Calculated properties

In2Ga3P4As (Imm2); r2SCAN meta-GGA; mean electronic relative permittivity 10.05; long-wavelength refractive index (mean over directions) 3.170